breyite (CaSiO3) in P-1 by diffusion Monte Carlo on cohesion (with LDA's fixed nodes, against r2SCAN+rVV10) → ΔE_coh (DMC − DFT) -0.14 eV per atom